DFT results

Calculations on a shorted capacitor of polar (Pca21) Hf0.5Zr0.5O2 (001) between Ta-ended TaN(111) electrodes (8 cation planes thick, ordered alloy, rock-salt TaN strained to fit the film, abrupt single-domain model, polarization counted from cubic fluorite, with 1/2 F added for each outermost cation at its top interface, polarized away from the top interface, at the interface that the polarization points away from) with r2SCAN+rVV10 (remark: not checked against measurements; an electrode reconstructed; the film reconstructed here) yield an areal number density of film Zr to electrode Ta contacts of 12.6 per nm², a d<sub>min</sub>(Zr_film–Ta_electrode) of 3.13 Å, a mean contact distance between the film's zirconium and the electrode's tantalum atoms of 3.55 Å, an areal number density of film Hf to electrode Ta contacts of 12.6 per nm², a d<sub>min</sub>(Hf_film–Ta_electrode) of 3.14 Å and a mean contact distance between the film's hafnium and the electrode's tantalum atoms of 3.61 Å.